Simulation summary

the reaction CH3CH(CH3)CH3* → CH3CH(CH2)CH3* + H* on Al-terminated Al3Ta(110) / RPBE//rev-vdW-DF2 (remark: not checked against measurements) / energy of reaction with all species adsorbed separately 0.73 eV
surface reaction CH3C(O)CHC(O)CHO(ads) + O(ads) → CH3C(O)CHC(O)CO(ads) + OH(ads) on Cu(111) / rev-vdW-DF2 (remark: not checked against measurements) / energy of reaction with all species adsorbed separately -0.10 eV